* a-SiO2 (4.1 OH/nm²), reaction [CH3O3S]* + HfCl4 → Cl* + [CH3O3S]HfCl3 at a full inhibitor layer of methanesulfonic acid (bound by MeSO3H + OH* → CH3SO3* + H2O; 3.4 per nm²), supercell area 1.45 nm², p_gas = 10 Pa: transition-state theory on rev-vdW-DF2//r²SCAN+rVV10 (remark: not checked against measurements; one patch of a glass that a learned potential made; the slab has a lower form; with estimated vibrations) Arrhenius activation energy of the reaction from the adsorbed state (250 °C) 1.32 eV, log10 of the rate constant of the reaction from the adsorbed state in s⁻¹ (250 °C) 0.4, log10 of the reverse rate constant in s⁻¹ (250 °C) 4.4, Arrhenius activation energy of desorption of the gaseous product (250 °C) 0.96 eV, log10 of the rate constant of desorption of the gaseous product in s⁻¹ (250 °C) 11.1, log10 of the reaction probability per collision (250 °C) -9.1